| Formula | Space group | System | Method | Remark | Result |
|---|---|---|---|---|---|
| C | Fd$\bar{3}$m, No. 227 | tungsten at a substitutional site (WC), charge -1, 1 unpaired electron, no free-carrier scattering, 1e20 defects/cm³ | PBEsol (partly with r²SCAN force constants) + T-matrix and Boltzmann transport | the same calculation in r2SCAN missed its lab check on dopants that give free carriers; leaves out scattering by the defect's spin or reorientation; rough, as its electronic state depends on the k-points; rough, as its distortion may be an artifact of one k-point; the force constants are rough; sensitive to a small gap between the defect's levels | mean phonon-defect scattering rate from the mass change alone (4 THz) 30 ns⁻¹; mean phonon-defect scattering rate from the mass change alone (6 THz) 1500 ns⁻¹; mean phonon-defect scattering rate from the mass change alone (8 THz) 210 ns⁻¹; mean phonon-defect scattering rate from the mass change alone (12 THz) 71 ns⁻¹; mean phonon-defect scattering rate from the mass change alone (16 THz) 54 ns⁻¹; mean phonon-defect scattering rate from the mass change alone (24 THz) 80 ns⁻¹ |
| 4H-SiC | P6$_3$mc, No. 186 | aluminum replacing carbon (AlC), 4H polytype, hexagonal (h) C site, charge +4, 1 unpaired electron, Al relaxed off the site, like an interstitial beside a vacancy, no free-carrier scattering, 1e20 defects/cm³ | r²SCAN + T-matrix and Boltzmann transport | this method missed its lab check on dopants that give free carriers; leaves out scattering by the defect's spin or reorientation; rough, as its electronic state depends on the k-points | mean phonon-defect scattering rate from the mass change alone (2 THz) 0.021 ns⁻¹; mean phonon-defect scattering rate from the mass change alone (3 THz) 0.11 ns⁻¹; mean phonon-defect scattering rate from the mass change alone (4 THz) 0.38 ns⁻¹; mean phonon-defect scattering rate from the mass change alone (6 THz) 2.5 ns⁻¹; mean phonon-defect scattering rate from the mass change alone (8 THz) 15 ns⁻¹; mean phonon-defect scattering rate from the mass change alone (12 THz) 11 ns⁻¹ |
| ZnInGaO4 | R3m | Sb on Zn's site, ordered model, charge +2, 1 unpaired electron, no free-carrier scattering, 1e20 defects/cm³ | PBEsol (partly with r²SCAN force constants) + T-matrix and Boltzmann transport | the same calculation in r2SCAN missed its lab check on dopants that give free carriers; leaves out scattering by the defect's spin or reorientation; the real, disordered material conducts heat much less well | mean phonon-defect scattering rate from the mass change alone (0.5 THz) 0.0045 ns⁻¹; mean phonon-defect scattering rate from the mass change alone (1 THz) 0.088 ns⁻¹; mean phonon-defect scattering rate from the mass change alone (1.5 THz) 0.66 ns⁻¹; mean phonon-defect scattering rate from the mass change alone (2 THz) 4.5 ns⁻¹; mean phonon-defect scattering rate from the mass change alone (3 THz) 38 ns⁻¹; mean phonon-defect scattering rate from the mass change alone (4 THz) 30 ns⁻¹ |
| β-Ga$_2$O$_3$ | C2/m, No. 12 | silicon replacing oxygen (SiO), threefold (two tetrahedral Ga neighbors) O site, neutral, Si relaxed off the site, 1e20 defects/cm³ | HSE06 (partly with r²SCAN force constants) + T-matrix and Boltzmann transport | the same calculation in r2SCAN missed its lab check | mean phonon-defect scattering rate from the mass change alone (1.5 THz) 0.011 ns⁻¹; mean phonon-defect scattering rate from the mass change alone (2 THz) 0.042 ns⁻¹; mean phonon-defect scattering rate from the mass change alone (3 THz) 0.18 ns⁻¹; mean phonon-defect scattering rate from the mass change alone (4 THz) 0.67 ns⁻¹; mean phonon-defect scattering rate from the mass change alone (6 THz) 17 ns⁻¹ |
| wurtzite ZnO | P6$_3$mc, No. 186 | platinum replacing zinc (PtZn), neutral, 2 unpaired electrons, Pt relaxed off the site, 1e20 defects/cm³ | HSE06 (partly with r²SCAN force constants) + T-matrix and Boltzmann transport | the same calculation in r2SCAN missed its lab check; leaves out scattering by the defect's spin or reorientation; the longest shear waves are probably too slow | mean phonon-defect scattering rate from the mass change alone (0.5 THz) 0.046 ns⁻¹; mean phonon-defect scattering rate from the mass change alone (1 THz) 0.90 ns⁻¹ |
| bixbyite In$_2$O$_3$ | Ia$\bar{3}$, No. 206 | cobalt replacing indium (CoIn), S6-symmetric In site, charge +1, 1 unpaired electron, no free-carrier scattering, 1e20 defects/cm³ | PBEsol (partly with r²SCAN force constants) + T-matrix and Boltzmann transport | the same calculation in r2SCAN missed its lab check on dopants that give free carriers; leaves out scattering by the defect's spin or reorientation; the change in the bonds probably reaches beyond the atoms calculated; sensitive to a small gap between the defect's levels | mean phonon-defect scattering rate from the mass change alone (0.5 THz) 0.0040 ns⁻¹; mean phonon-defect scattering rate from the mass change alone (1 THz) 0.062 ns⁻¹; mean phonon-defect scattering rate from the mass change alone (1.5 THz) 0.31 ns⁻¹; mean phonon-defect scattering rate from the mass change alone (2 THz) 1.1 ns⁻¹; mean phonon-defect scattering rate from the mass change alone (3 THz) 10 ns⁻¹; mean phonon-defect scattering rate from the mass change alone (4 THz) 23 ns⁻¹ |